Simulation summary

When CaMg4Zn2 (R-3m) is calculated with r²SCAN, the mean Bader charge (Ca) is 1.35 e, the mean Bader charge (Mg) is 1.20 e and the mean Bader charge (Zn) is -3.07 e.